r2SCAN gives YSiGe in P-6m2 (P-6m2 ordered phase, 33% dissimilar pairs) an energy relative to the P6/mmm ordering of 0.858 meV per atom.

TM predicts that MgSiB4 in Pmmm (remark: doubtful: it includes the strain energy of another functional's geometry) has an energy relative to the P6/mmm ordering of 5.838 meV per atom.